compound, case, theory, remark, result
"HNMe2 adsorbed on TiN(111), with a full layer of O in the places of the next N", 1.08 intact molecules per nm², vdW-DF2, an idealized termination; a bond of the surface opens, shortest N(adsorbate)-Ti(surface) bond length 2.18 Å
N2H4 adsorbed on bare rutile TiO2(110), "coverage 0.87 per nm², intact", r²SCAN+rVV10, -, "shortest N(adsorbate)-Ti(surface) bond length 2.35 Å; shortest N-H···O hydrogen bond length, from adsorbate H to acceptor O 2.29 Å; maximum change in N–N bond length upon adsorption 0.019 Å; largest change in d(N–H) from the free to the adsorbed molecule 0.012 Å"
EtNH2 adsorbed on bare C54-TiSi2(001), 0.64 intact molecules per nm², rev-vdW-DF2, "the thin slab distorts; the surface is metastable, as it has a lower form", shortest N(adsorbate)-Ti(surface) bond length 2.25 Å